Calculated properties

HSEsol predicts that the (1 1 0) surface of Al₂CuPt₂Ti (P2/m, monoclinic) (thickness t = 3.8 Å) (remark: doubtful: it includes the strain energy of another functional's geometry) has a surface energy of 1.37 J/m^2.
HSE06 predicts that the (1 1 0) surface of MgTi₂Zr₃ (P4/mmm, tetragonal) (thickness t = 4.3 Å) (remark: doubtful: it includes the strain energy of another functional's geometry) has a surface energy of 1.42 J/m^2.
LDA gives the (11-20) surface of Co₂NiRu₃ (P3m1, trigonal) (thickness t = 6.6 Å) (remark: doubtful: it includes the strain energy of another functional's geometry) a surface energy of 3.58 J/m^2.
PET-OMAD-S (machine-learned potential) gives the (101) surface of Y3CuZn2 (P4/mmm) (9.9 Å film) a surface energy of 1.23 J/m^2.
HSE06 predicts that the (11-20) surface of Mg₂SeTe (R3m, rhombohedral) (thickness t = 15.3 Å) has a surface energy of 0.36 J/m^2.
PBEsol gives the (010) surface of BaSi2 (C2/m) (4.2 Å film) a surface energy of 0.71 J/m^2.
N12 gives the (110) surface of RhPt5Pd4 (P4/mmm) (7.8 Å film) (remark: doubtful: it includes the strain energy of another functional's geometry) a surface energy of 1.96 J/m^2.
optPBE-vdW gives the (100) surface of Ta3Mo (Pmma) (6.9 Å film) (remark: doubtful: it includes the strain energy of another functional's geometry) a surface energy of 2.63 J/m^2.
PBEsol predicts that the (11-20) surface of LiYbPb (P-6m2) (9.7 Å film) has a surface energy of 0.86 J/m^2.
r2SCAN gives the (10-10) surface of Ca₃In₃PdSn₂ (P-62m, hexagonal) (thickness t = 6.5 Å) a surface energy of 0.85 J/m^2.
r2SCAN predicts that the (101) surface of HfMo2Ga2 (P4/mbm) (10.6 Å film) has a surface energy of 2.44 J/m^2.
LDA gives the (1 0 0) surface of GeO₈TiZr₂ (Imm2, orthorhombic) (thickness t = 9.9 Å) (remark: doubtful: it includes the strain energy of another functional's geometry) a surface energy of 1.24 J/m^2.